Relaxed structures from a DFT study of Mn substituting for Ti at the (113) twin boundary in C54 TiSi2

They can include metastable forms and reference structures, such as a clean host or a free molecule. Learned potentials proposed many of the starting structures, and made any amorphous part.

A slab (1 Mn, 96 Si and 47 Ti atoms, net moment 1 μB), relaxed in r2SCAN with the first 20 atoms held:
144
Lattice="9.5151 0 0 3.6002 7.5218 0 0 0 40.75" pbc="T T F"
Si 5.832 3.123 18.405
Si 10.589 3.123 18.405
Si 4.633 6.003 18.535
Si 9.391 6.003 18.535
Ti 3.577 1.875 18.972
Ti 8.335 1.875 18.972
Si 1.158 0.936 19.682
Si 5.915 0.936 19.682
Ti 2.395 4.929 19.682
Ti 7.152 4.929 19.682
Si 4.847 6.037 20.796
Si 9.605 6.037 20.796
Si 2.337 2.722 20.983
Si 7.095 2.722 20.983
Si 7.171 7.128 21.169
Si 11.928 7.128 21.169
Ti 4.743 3.61 21.492
Ti 9.501 3.61 21.492
Ti 1.103 0.764 22.145
Ti 5.861 0.764 22.145
Si 3.62 1.437 6.501
Si 8.377 1.437 6.501
Si 5.987 4.774 6.723
Si 10.744 4.774 6.723
Si 1.206 0.368 7.07
Si 5.964 0.368 7.07
Ti 3.626 3.853 7.303
Ti 8.384 3.853 7.303
Si 5.995 2.652 7.944
Si 10.752 2.652 7.944
Ti 7.216 6.765 7.853
Ti 11.974 6.765 7.853
Si 4.798 5.711 8.592
Si 9.556 5.711 8.592
Si 3.583 1.589 8.893
Si 8.34 1.589 8.893
Si 2.405 4.487 9.41
Si 7.162 4.487 9.41
Ti 1.212 0.486 9.661
Ti 5.97 0.486 9.661
Ti 4.812 3.353 10.214
Ti 9.569 3.353 10.214
Si 7.216 6.82 10.403
Si 11.974 6.82 10.403
Si 2.438 2.23 11.026
Si 7.195 2.23 11.026
Si 4.76 5.723 11.156
Si 9.518 5.723 11.156
Si 4.736 1.112 11.779
Si 9.494 1.112 11.779
Ti 2.407 4.583 11.959
Ti 7.164 4.583 11.959
Ti 5.988 7.487 12.543
Ti 10.746 7.487 12.543
Si 4.803 3.428 12.766
Si 9.56 3.428 12.766
Si 3.641 6.334 13.337
Si 8.398 6.334 13.337
Si 2.361 2.324 13.533
Si 7.119 2.324 13.533
Si 5.946 5.223 14.09
Si 10.703 5.223 14.09
Ti 4.768 1.169 14.316
Ti 9.525 1.169 14.316
Ti 3.588 4.081 14.92
Ti 8.346 4.081 14.92
Si 2.418 0.014 15.095
Si 7.175 0.014 15.095
Si 5.989 2.917 15.717
Si 10.747 2.917 15.717
Si 3.559 6.45 15.858
Si 8.317 6.45 15.858
Si 3.535 1.816 16.439
Si 8.292 1.816 16.439
Ti 5.987 5.264 16.628
Ti 10.745 5.264 16.627
Ti 1.188 0.714 17.243
Ti 5.945 0.714 17.243
Si 3.604 4.074 17.487
Si 8.362 4.074 17.487
Si 7.144 7.067 18.029
Si 11.901 7.067 18.029
Si 2.359 4.873 22.313
Si 7.116 4.872 22.317
Si 3.532 1.899 22.943
Si 8.289 1.902 22.946
Si 4.801 5.926 23.194
Si 9.556 5.926 23.192
Si 5.935 3.077 23.692
Si 10.693 3.079 23.688
Ti 11.906 7.058 23.849
Ti 7.149 7.056 23.852
Ti 3.537 4.166 24.487
Ti 8.296 4.165 24.491
Si 1.134 0.723 24.677
Si 5.894 0.719 24.679
Si 5.935 5.319 25.309
Si 10.693 5.321 25.297
Si 3.583 1.817 25.446
Si 8.344 1.815 25.453
Si 3.607 6.432 26.017
Si 8.368 6.429 26.026
Ti 5.95 2.952 26.243
Ti 10.705 2.955 26.232
Ti 2.355 0.065 26.814
Ti 7.117 0.065 26.815
Si 3.556 4.114 27.025
Si 8.292 4.115 27.035
Si 4.71 1.203 27.594
Si 9.463 1.212 27.611
Si 5.997 5.22 27.797
Si 10.735 5.23 27.781
Si 2.412 2.31 28.378
Si 7.158 2.32 28.423
Ti 3.59 6.378 28.558
Ti 8.35 6.368 28.579
Ti 4.759 3.477 29.179
Ti 9.518 3.461 29.158
Si 2.313 -0.001 29.352
Si 10.693 7.514 29.369
Si 2.373 4.611 29.895
Si 7.129 4.59 29.99
Si 4.793 1.101 30.068
Si 9.562 1.065 30.138
Si 4.81 5.708 30.71
Si 9.572 5.721 30.703
Ti 2.373 2.264 30.948
Ti 7.17 2.222 31.016
Mn 11.956 6.832 31.277
Ti 7.135 6.852 31.454
Si 9.668 3.47 31.633
Si 4.677 3.417 31.77
Si 5.634 0.511 32.234
Si 1.048 0.505 32.339
Si 2.492 4.724 32.387
Si 7.099 4.544 32.549
Si 3.64 1.401 33.176
Ti 4.792 5.718 33.244
Ti 9.636 5.736 33.238
Si 7.727 0.512 33.25
Ti 1.528 2.799 33.608
Ti 6.008 2.563 33.68
Si 8.531 2.921 33.665
Si 7.148 6.459 34.069

A slab (96 Si and 48 Ti atoms), relaxed in r2SCAN with the first 20 atoms held:
144
Lattice="9.5151 0 0 3.6002 7.5218 0 0 0 40.75" pbc="T T F"
Si 5.832 3.123 18.405
Si 10.589 3.123 18.405
Si 4.633 6.003 18.535
Si 9.391 6.003 18.535
Ti 3.577 1.875 18.972
Ti 8.335 1.875 18.972
Si 1.158 0.936 19.682
Si 5.915 0.936 19.682
Ti 2.395 4.929 19.682
Ti 7.152 4.929 19.682
Si 4.847 6.037 20.796
Si 9.605 6.037 20.796
Si 2.337 2.722 20.983
Si 7.095 2.722 20.983
Si 7.171 7.128 21.169
Si 11.928 7.128 21.169
Ti 4.743 3.61 21.492
Ti 9.501 3.61 21.492
Ti 1.103 0.764 22.145
Ti 5.861 0.764 22.145
Si 3.617 1.437 6.5
Si 8.374 1.438 6.5
Si 5.986 4.774 6.722
Si 10.743 4.774 6.722
Si 1.205 0.368 7.07
Si 5.963 0.369 7.07
Ti 3.626 3.853 7.303
Ti 8.383 3.853 7.303
Si 5.994 2.653 7.943
Si 10.752 2.652 7.943
Ti 7.216 6.765 7.853
Ti 11.973 6.765 7.853
Si 4.798 5.711 8.592
Si 9.555 5.711 8.592
Si 3.583 1.589 8.893
Si 8.34 1.589 8.893
Si 2.404 4.487 9.41
Si 7.162 4.487 9.41
Ti 1.212 0.486 9.661
Ti 5.97 0.486 9.661
Ti 4.811 3.353 10.213
Ti 9.569 3.353 10.213
Si 7.216 6.82 10.403
Si 11.974 6.82 10.403
Si 2.437 2.23 11.026
Si 7.195 2.23 11.026
Si 4.76 5.723 11.156
Si 9.518 5.723 11.156
Si 4.736 1.112 11.779
Si 9.494 1.112 11.779
Ti 2.406 4.583 11.959
Ti 7.164 4.583 11.959
Ti 5.987 7.487 12.543
Ti 10.745 7.487 12.543
Si 4.802 3.428 12.765
Si 9.56 3.429 12.765
Si 3.64 6.334 13.337
Si 8.398 6.334 13.337
Si 2.361 2.324 13.533
Si 7.119 2.324 13.533
Si 5.945 5.223 14.09
Si 10.703 5.223 14.09
Ti 4.767 1.169 14.315
Ti 9.525 1.169 14.315
Ti 3.588 4.081 14.92
Ti 8.346 4.081 14.92
Si 2.417 0.014 15.095
Si 7.175 0.014 15.095
Si 5.989 2.917 15.717
Si 10.746 2.917 15.717
Si 3.559 6.45 15.858
Si 8.316 6.45 15.858
Si 3.535 1.816 16.439
Si 8.292 1.816 16.439
Ti 5.987 5.264 16.627
Ti 10.744 5.264 16.627
Ti 1.187 0.714 17.243
Ti 5.945 0.714 17.243
Si 3.605 4.074 17.487
Si 8.362 4.074 17.487
Si 7.144 7.067 18.028
Si 11.901 7.067 18.029
Si 2.359 4.874 22.313
Si 7.115 4.873 22.315
Si 3.533 1.901 22.945
Si 8.288 1.902 22.948
Si 4.8 5.927 23.194
Si 9.557 5.927 23.193
Si 5.936 3.079 23.692
Si 10.694 3.078 23.689
Ti 7.148 7.058 23.85
Ti 11.906 7.058 23.851
Ti 3.537 4.169 24.488
Ti 8.296 4.166 24.49
Si 1.132 0.723 24.677
Si 5.895 0.722 24.678
Si 5.931 5.323 25.308
Si 10.692 5.323 25.305
Si 3.582 1.821 25.449
Si 8.346 1.818 25.459
Si 3.605 6.434 26.026
Si 8.365 6.429 26.023
Ti 5.949 2.955 26.243
Ti 10.704 2.956 26.234
Ti 2.355 0.066 26.814
Ti 7.114 0.067 26.818
Si 3.55 4.117 27.028
Si 8.295 4.115 27.032
Si 4.716 1.201 27.589
Si 9.465 1.215 27.618
Si 5.995 5.225 27.797
Si 10.744 5.228 27.79
Si 2.409 2.317 28.378
Si 7.162 2.318 28.417
Ti 3.585 6.378 28.574
Ti 8.345 6.37 28.57
Ti 4.766 3.471 29.165
Ti 9.521 3.467 29.158
Si 7.103 0 29.363
Si 5.924 7.519 29.355
Si 2.374 4.611 29.942
Si 7.129 4.589 29.978
Si 4.783 1.109 30.071
Si 9.563 1.101 30.153
Si 4.827 5.702 30.706
Si 9.559 5.707 30.717
Ti 2.402 2.254 30.945
Ti 7.196 2.237 31.024
Ti 7.161 6.852 31.453
Ti 11.929 6.863 31.46
Si 9.676 3.439 31.646
Si 4.706 3.409 31.729
Si 5.722 0.503 32.197
Si 1.149 0.474 32.292
Si 2.462 4.599 32.475
Si 7.059 4.559 32.529
Si 3.666 1.395 33.144
Ti 4.792 5.687 33.239
Ti 9.59 5.721 33.251
Si 7.635 0.742 33.442
Ti 5.915 2.64 33.723
Ti 1.501 2.689 33.654
Si 8.505 3.069 33.699
Si 7.096 6.474 34.069

A slab (1 Mn, 96 Si and 47 Ti atoms, net moment 2.3 μB), relaxed in r2SCAN with the first 20 atoms held:
144
Lattice="9.5151 0 0 3.6002 7.5218 0 0 0 40.75" pbc="T T F"
Si 5.832 3.123 18.405
Si 10.589 3.123 18.405
Si 4.633 6.003 18.535
Si 9.391 6.003 18.535
Ti 3.577 1.875 18.972
Ti 8.335 1.875 18.972
Si 1.158 0.936 19.682
Si 5.915 0.936 19.682
Ti 2.395 4.929 19.682
Ti 7.152 4.929 19.682
Si 4.847 6.037 20.796
Si 9.605 6.037 20.796
Si 2.337 2.722 20.983
Si 7.095 2.722 20.983
Si 7.171 7.128 21.169
Si 11.928 7.128 21.169
Ti 4.743 3.61 21.492
Ti 9.501 3.61 21.492
Ti 1.103 0.764 22.145
Ti 5.861 0.764 22.145
Si 3.617 1.437 6.501
Si 8.374 1.437 6.501
Si 5.987 4.774 6.723
Si 10.744 4.774 6.723
Si 1.205 0.368 7.07
Si 5.962 0.368 7.07
Ti 3.626 3.853 7.303
Ti 8.383 3.853 7.303
Si 5.994 2.652 7.944
Si 10.752 2.652 7.944
Ti 7.216 6.765 7.853
Ti 11.974 6.765 7.853
Si 4.798 5.711 8.592
Si 9.555 5.711 8.592
Si 3.582 1.589 8.893
Si 8.34 1.589 8.893
Si 2.404 4.487 9.41
Si 7.162 4.487 9.41
Ti 1.212 0.486 9.661
Ti 5.969 0.486 9.661
Ti 4.811 3.352 10.213
Ti 9.569 3.352 10.214
Si 7.216 6.82 10.403
Si 11.974 6.82 10.403
Si 2.437 2.229 11.026
Si 7.195 2.229 11.026
Si 4.76 5.723 11.156
Si 9.518 5.723 11.156
Si 4.736 1.112 11.779
Si 9.493 1.112 11.779
Ti 2.406 4.583 11.959
Ti 7.164 4.583 11.959
Ti 5.987 7.487 12.543
Ti 10.745 7.487 12.543
Si 4.803 3.428 12.765
Si 9.56 3.428 12.765
Si 3.641 6.334 13.337
Si 8.398 6.334 13.337
Si 2.361 2.324 13.533
Si 7.119 2.324 13.533
Si 5.945 5.223 14.09
Si 10.703 5.223 14.09
Ti 4.767 1.169 14.316
Ti 9.525 1.169 14.316
Ti 3.588 4.081 14.92
Ti 8.346 4.081 14.92
Si 2.417 0.014 15.095
Si 7.175 0.014 15.095
Si 5.989 2.917 15.717
Si 10.747 2.917 15.717
Si 3.559 6.45 15.858
Si 8.317 6.45 15.858
Si 3.535 1.816 16.439
Si 8.292 1.816 16.439
Ti 5.987 5.264 16.627
Ti 10.744 5.264 16.627
Ti 1.187 0.714 17.243
Ti 5.945 0.714 17.243
Si 3.605 4.074 17.487
Si 8.362 4.074 17.487
Si 7.143 7.067 18.029
Si 11.901 7.067 18.028
Si 2.36 4.874 22.313
Si 7.116 4.872 22.316
Si 3.531 1.902 22.947
Si 8.288 1.905 22.947
Si 4.801 5.927 23.195
Si 9.552 5.93 23.191
Si 5.935 3.08 23.695
Si 10.693 3.079 23.687
Ti 11.906 7.061 23.847
Ti 7.146 7.059 23.85
Ti 3.537 4.167 24.489
Ti 8.293 4.168 24.492
Si 1.135 0.723 24.68
Si 5.892 0.721 24.68
Si 5.931 5.326 25.314
Si 10.696 5.325 25.287
Si 3.588 1.814 25.456
Si 8.339 1.819 25.453
Si 3.602 6.436 26.021
Si 8.363 6.435 26.025
Ti 5.943 2.956 26.25
Ti 10.701 2.962 26.229
Ti 2.354 0.059 26.822
Ti 7.11 0.073 26.822
Si 3.55 4.119 27.022
Si 8.282 4.121 27.03
Si 4.708 1.202 27.622
Si 9.464 1.214 27.599
Si 6 5.228 27.817
Si 10.709 5.241 27.755
Si 2.42 2.304 28.356
Si 7.167 2.313 28.423
Ti 3.586 6.388 28.565
Ti 8.344 6.372 28.575
Ti 9.519 3.464 29.138
Ti 4.772 3.462 29.154
Si 5.933 7.518 29.38
Si 10.696 7.507 29.383
Si 2.343 4.607 29.843
Si 7.145 4.609 30.021
Si 9.481 1.096 30.118
Si 4.83 1.079 30.159
Si 9.555 5.684 30.668
Si 4.788 5.752 30.705
Ti 2.428 2.247 30.895
Ti 7.17 2.256 31.026
Si 9.647 3.33 31.609
Ti 11.883 6.845 31.566
Ti 7.121 6.925 31.591
Si 4.81 3.432 31.671
Si 1.057 0.522 32.232
Si 2.582 4.413 32.193
Si 5.885 0.418 32.35
Si 7.134 4.629 32.578
Si 3.807 1.547 33.067
Mn 9.588 5.513 33.06
Ti 4.7 5.647 33.257
Si 8.474 2.872 33.598
Ti 1.491 2.789 33.747
Ti 5.949 2.773 33.736
Si 2.284 0.155 34.214
Si 11.767 5.48 34.181

A slab (1 Mn, 96 Si and 47 Ti atoms, net moment 2.5 μB), relaxed in r2SCAN with the first 20 atoms held:
144
Lattice="9.5151 0 0 3.6002 7.5218 0 0 0 40.75" pbc="T T F"
Si 5.832 3.123 18.405
Si 10.589 3.123 18.405
Si 4.633 6.003 18.535
Si 9.391 6.003 18.535
Ti 3.577 1.875 18.972
Ti 8.335 1.875 18.972
Si 1.158 0.936 19.682
Si 5.915 0.936 19.682
Ti 2.395 4.929 19.682
Ti 7.152 4.929 19.682
Si 4.847 6.037 20.796
Si 9.605 6.037 20.796
Si 2.337 2.722 20.983
Si 7.095 2.722 20.983
Si 7.171 7.128 21.169
Si 11.928 7.128 21.169
Ti 4.743 3.61 21.492
Ti 9.501 3.61 21.492
Ti 1.103 0.764 22.145
Ti 5.861 0.764 22.145
Si 3.618 1.437 6.5
Si 8.375 1.437 6.5
Si 5.985 4.774 6.723
Si 10.742 4.774 6.722
Si 1.204 0.368 7.07
Si 5.962 0.368 7.07
Ti 3.624 3.853 7.303
Ti 8.382 3.853 7.303
Si 5.993 2.652 7.943
Si 10.75 2.652 7.943
Ti 7.215 6.765 7.853
Ti 11.972 6.765 7.853
Si 4.796 5.711 8.592
Si 9.554 5.711 8.592
Si 3.581 1.589 8.893
Si 8.338 1.589 8.893
Si 2.403 4.487 9.41
Si 7.16 4.487 9.41
Ti 1.211 0.486 9.661
Ti 5.968 0.486 9.661
Ti 4.81 3.353 10.213
Ti 9.567 3.353 10.213
Si 7.215 6.82 10.403
Si 11.972 6.82 10.403
Si 2.436 2.229 11.026
Si 7.194 2.229 11.026
Si 4.759 5.723 11.156
Si 9.516 5.723 11.156
Si 4.735 1.112 11.779
Si 9.492 1.112 11.779
Ti 2.405 4.583 11.959
Ti 7.162 4.583 11.959
Ti 5.986 7.487 12.543
Ti 10.744 7.487 12.543
Si 4.801 3.428 12.765
Si 9.559 3.428 12.765
Si 3.639 6.334 13.337
Si 8.397 6.334 13.337
Si 2.36 2.324 13.533
Si 7.117 2.324 13.533
Si 5.944 5.223 14.09
Si 10.702 5.223 14.09
Ti 4.766 1.169 14.315
Ti 9.524 1.169 14.315
Ti 3.587 4.081 14.92
Ti 8.345 4.081 14.92
Si 2.417 0.014 15.095
Si 7.174 0.014 15.095
Si 5.988 2.917 15.717
Si 10.746 2.917 15.717
Si 3.558 6.45 15.858
Si 8.316 6.45 15.858
Si 3.534 1.816 16.439
Si 8.291 1.816 16.439
Ti 5.986 5.264 16.627
Ti 10.744 5.264 16.627
Ti 1.187 0.714 17.243
Ti 5.944 0.714 17.243
Si 3.604 4.074 17.487
Si 8.362 4.074 17.487
Si 7.143 7.067 18.028
Si 11.901 7.067 18.028
Si 2.359 4.873 22.313
Si 7.117 4.873 22.314
Si 3.531 1.902 22.947
Si 8.288 1.903 22.947
Si 4.797 5.928 23.192
Si 9.554 5.928 23.192
Si 5.937 3.077 23.691
Si 10.695 3.076 23.69
Ti 7.148 7.059 23.849
Ti 11.906 7.059 23.85
Ti 3.537 4.166 24.488
Ti 8.294 4.166 24.489
Si 1.135 0.721 24.681
Si 5.893 0.722 24.682
Si 5.935 5.321 25.297
Si 10.693 5.32 25.292
Si 3.589 1.814 25.457
Si 8.348 1.814 25.457
Si 3.601 6.434 26.025
Si 8.361 6.434 26.022
Ti 5.944 2.955 26.241
Ti 10.702 2.955 26.239
Ti 2.354 0.061 26.826
Ti 7.113 0.064 26.826
Si 3.539 4.114 27.025
Si 8.293 4.115 27.025
Si 4.71 1.21 27.622
Si 9.467 1.209 27.621
Si 5.959 5.229 27.775
Si 10.711 5.232 27.766
Si 2.411 2.305 28.381
Si 7.168 2.302 28.393
Ti 3.585 6.378 28.566
Ti 8.336 6.378 28.562
Ti 4.757 3.462 29.161
Ti 9.522 3.459 29.153
Si 5.948 7.508 29.39
Si 10.702 7.506 29.391
Si 2.328 4.615 29.876
Si 7.104 4.598 29.885
Si 4.795 1.074 30.15
Si 9.556 1.081 30.152
Si 4.767 5.739 30.723
Si 9.531 5.728 30.68
Ti 2.419 2.243 30.942
Ti 7.176 2.218 30.974
Ti 7.092 6.882 31.614
Ti 11.854 6.888 31.609
Si 4.836 3.409 31.715
Si 9.598 3.407 31.681
Si 2.631 4.42 32.214
Si 7.312 4.421 32.25
Si 1.054 0.524 32.339
Si 5.759 0.466 32.361
Mn 9.434 5.65 33.061
Si 3.83 1.823 33.228
Ti 4.711 5.663 33.25
Si 8.627 1.873 33.257
Ti 6.212 2.741 33.713
Ti 1.443 2.847 33.725
Si 11.645 5.529 34.14
Si 7.113 5.55 34.2

A slab (1 Mn, 96 Si and 47 Ti atoms, net moment 3 μB), relaxed in r2SCAN with the first 20 atoms held:
144
Lattice="9.5151 0 0 3.6002 7.5218 0 0 0 40.75" pbc="T T F"
Si 5.832 3.123 18.405
Si 10.589 3.123 18.405
Si 4.633 6.003 18.535
Si 9.391 6.003 18.535
Ti 3.577 1.875 18.972
Ti 8.335 1.875 18.972
Si 1.158 0.936 19.682
Si 5.915 0.936 19.682
Ti 2.395 4.929 19.682
Ti 7.152 4.929 19.682
Si 4.847 6.037 20.796
Si 9.605 6.037 20.796
Si 2.337 2.722 20.983
Si 7.095 2.722 20.983
Si 7.171 7.128 21.169
Si 11.928 7.128 21.169
Ti 4.743 3.61 21.492
Ti 9.501 3.61 21.492
Ti 1.103 0.764 22.145
Ti 5.861 0.764 22.145
Si 3.62 1.437 6.5
Si 8.377 1.437 6.5
Si 5.986 4.774 6.723
Si 10.744 4.774 6.723
Si 1.206 0.368 7.07
Si 5.963 0.368 7.07
Ti 3.625 3.853 7.303
Ti 8.383 3.853 7.303
Si 5.994 2.652 7.944
Si 10.752 2.652 7.944
Ti 7.216 6.765 7.853
Ti 11.973 6.765 7.853
Si 4.797 5.711 8.592
Si 9.555 5.711 8.592
Si 3.582 1.589 8.893
Si 8.339 1.589 8.893
Si 2.404 4.487 9.41
Si 7.162 4.487 9.41
Ti 1.212 0.486 9.661
Ti 5.969 0.486 9.661
Ti 4.811 3.353 10.213
Ti 9.569 3.353 10.213
Si 7.216 6.82 10.403
Si 11.973 6.82 10.403
Si 2.437 2.23 11.026
Si 7.195 2.23 11.026
Si 4.76 5.723 11.156
Si 9.517 5.723 11.156
Si 4.736 1.112 11.779
Si 9.493 1.112 11.779
Ti 2.406 4.583 11.959
Ti 7.163 4.583 11.959
Ti 5.987 7.487 12.543
Ti 10.745 7.487 12.543
Si 4.802 3.429 12.765
Si 9.56 3.428 12.765
Si 3.64 6.334 13.337
Si 8.398 6.334 13.337
Si 2.361 2.324 13.533
Si 7.118 2.324 13.533
Si 5.945 5.223 14.09
Si 10.703 5.223 14.09
Ti 4.767 1.169 14.315
Ti 9.524 1.169 14.315
Ti 3.588 4.081 14.92
Ti 8.345 4.081 14.92
Si 2.417 0.014 15.095
Si 7.175 0.014 15.095
Si 5.989 2.917 15.717
Si 10.746 2.917 15.717
Si 3.559 6.45 15.858
Si 8.316 6.45 15.858
Si 3.534 1.816 16.439
Si 8.292 1.816 16.439
Ti 5.987 5.264 16.627
Ti 10.744 5.264 16.627
Ti 1.187 0.714 17.243
Ti 5.945 0.714 17.243
Si 3.605 4.074 17.487
Si 8.362 4.074 17.487
Si 7.143 7.067 18.029
Si 11.901 7.067 18.028
Si 2.358 4.872 22.315
Si 7.115 4.874 22.312
Si 8.29 1.901 22.945
Si 3.531 1.903 22.951
Si 4.797 5.928 23.192
Si 9.558 5.928 23.194
Si 5.937 3.077 23.688
Si 10.695 3.077 23.691
Ti 7.148 7.058 23.847
Ti 11.906 7.058 23.852
Ti 3.537 4.165 24.488
Ti 8.295 4.168 24.485
Si 1.139 0.719 24.682
Si 5.89 0.724 24.678
Si 5.936 5.321 25.293
Si 10.689 5.324 25.309
Si 3.589 1.814 25.46
Si 8.345 1.819 25.453
Si 3.603 6.431 26.028
Si 8.362 6.438 26.024
Ti 5.943 2.955 26.234
Ti 10.703 2.956 26.243
Ti 2.358 0.064 26.831
Ti 7.111 0.065 26.812
Si 3.526 4.114 27.03
Si 8.304 4.121 27.017
Si 4.709 1.215 27.64
Si 9.474 1.202 27.61
Si 5.958 5.23 27.765
Si 10.757 5.23 27.801
Si 2.403 2.307 28.402
Si 7.176 2.311 28.363
Ti 3.593 6.368 28.575
Ti 8.343 6.382 28.57
Ti 4.757 3.464 29.152
Ti 9.523 3.472 29.151
Si 7.083 0.009 29.352
Si 5.973 7.497 29.404
Si 7.107 4.606 29.858
Si 2.36 4.609 29.999
Si 9.571 1.117 30.12
Si 4.802 1.087 30.206
Si 4.788 5.686 30.73
Si 9.571 5.747 30.715
Ti 7.176 2.245 30.925
Ti 2.436 2.255 30.971
Ti 11.941 6.863 31.444
Si 4.865 3.372 31.641
Ti 7.142 6.876 31.614
Si 9.494 3.416 31.684
Si 1.139 0.447 32.236
Si 7.303 4.451 32.222
Si 6.012 0.492 32.382
Si 2.276 4.594 32.59
Si 8.461 1.41 33.156
Ti 4.662 5.608 33.261
Ti 9.426 5.644 33.262
Mn 10.744 2.58 33.499
Si 3.664 2.934 33.621
Ti 6.226 2.848 33.753
Si 11.683 6.594 34.045
Si 7.011 5.498 34.23
